First-principles data

When In2Al4As3Sb3 in P3m1 is calculated with r²SCAN, the mean atomic volume is 27.9 Å³ per atom.